With HSE06, we obtain for ZnAl2Se2S2 (P2) (remark: doubtful: it includes the strain energy of another functional's geometry) an energy of mixing from ZnAl2Se4 and ZnAl2S4 in the P-42m structure of 5.134 meV/atom.